Calculated properties

Q: What does r2SCAN+rVV10 shifted to the HSE06 gap give for BaDy$_2$Te$_4$ [Pnma, #62]?
A: The n$_∞$ is 2.76, the high-frequency relative permittivity is 7.63, the 589 nm refractive index is 3.20, the optical birefringence (λ → ∞) is 0.066, the birefringence (λ = 589 nm) is 0.176 and the E$_{onset}$ (direct absorption, α = 1/μm) is 2.10 eV.